sodium interstitial in amorphous Ru46W28N26, optimized from starting points in the largest free-volume pockets, avg. over sites by DFT-r2SCAN (remark: a learned potential made the glass) => Na Bader charge at the local minimum 0.79 e, Bader volume of Na at its equilibrium site 6.5 Å3, local magnetic moment of Na in the relaxed position 0 μB, equilibrium distance between Na and the closest atom 2.21 Å